Simulation summary

DFT-HSE06 run on elemental silicon-I, Hf at an interstitial site (Hfᵢ), charge +2, spin 1, about C3v symmetry, nucleus: Si with 4 Si at 2.33 to 2.52 Å and 1 Hf at 2.52 Å, 2.52 Å from the atom with the most spin, mean of 3 alike (remark: the ground state is unsure; the isotropic part lacks core polarization) finished: isotropic ²⁹Si hyperfine coupling a = -8.99 MHz, axial ²⁹Si hyperfine coupling b (A∥ = a + 2b) = -1.32 MHz